Computed values

rhombohedral intermetallic Y2Ni15Cu2 [R-3m]
functional: r²SCAN
K_0: 171 GPa

hexagonal lithium gallium germanide LiGaGe [P6_3mc]
functional: r²SCAN
K_0: 61 GPa

orthorhombic lithium gadolinium oxide LiGdO2 [Pnma]
functional: r²SCAN
net magnetic moment μ: 0.00 Bohr magnetons per atom

monoclinic NbTe2
functional: vdW-DF3-opt2
heat of formation: -0.46 eV per atom

orthorhombic hafnium tin oxide HfSnO4 [Cmmm], gap: G0W0, wavelength: 589, thickness: 500
functional: G0W0@r2SCAN
calculated G0W0 band gap used for the scissor correction of the spectrum: 4.65 eV

tetragonal ordered Cd0.8Zn0.2Te [I-4]
functional: G0W0@r2SCAN (with r2SCAN's spin-orbit coupling added)
calculated lowest direct energy gap at the G0W0 level including spin–orbit interaction: 1.63 eV
calculated difference between the direct and fundamental band gaps (G0W0+SOC): 0.00 eV

monoclinic B2 Li2 Se5 [C2/c]
functional: r2SCAN+rVV10
K_0: 49 GPa

hexagonal calcium nickel arsenide Ca5Ni9As7(21-30) slab [P-6], spin polarization neglected
functional: r²SCAN
surface energy σ: 0.87 J/m^2

monoclinic magnesium cadmium telluride MgCd2Te3 [Cc]
functional: r2SCAN+rVV10
density ρ: 5.11 g/cm^3
energy above the lowest-energy combination of other phases: 1 meV/atom
atomisation energy per atom: 2.67 eV per atom

orthorhombic thallium silver telluride TlAgTe [Pnma], neutral thallium monovacancy (V_{Tl}), in the thallium-rich limit
functional: r2SCAN+rVV10
E_form: 1.01 eV

cubic calcium lead selenide CaPb31Se32 [Pm-3m]
functional: r2SCAN+rVV10
heat of formation: -0.72 eV per atom

MgAl2O4 spinel [Fd-3m]
functional: r²SCAN
density ρ: 3.58 g/cm^3
energy above the lowest-energy combination of other phases: -41 meV/atom
atomisation energy per atom: 6.15 eV per atom
lab value: density 3.57 g/cm³ (spinel, polycrystal, Raytran spinel), cohesive energy 6.101 eV per atom

rhombohedral calcium tin fluoride CaSnF6 [R-3]
functional: r²SCAN
density ρ: 3.31 g/cm^3
energy above the lowest-energy combination of other phases: -90 meV/atom
atomisation energy per atom: 4.65 eV per atom

tetragonal hafnium germanide Hf2Ge(101) slab [I4/mcm]
functional: r²SCAN
surface energy σ: 2.12 J/m^2

Ruddlesden–Popper Ba3Zr2O7
functional: a search for hops corrected in HSE06 (with a learned potential, which alone relaxed some or all structures)
remark: here with no correction for the supercell's size
O vacancy migration barrier for 3D diffusion (HSE06): 1.81 eV

cubic Hf1 Na1 O6 Sb1 Sr1 [F-43m]
functional: r²SCAN
heat of formation: -2.71 eV per atom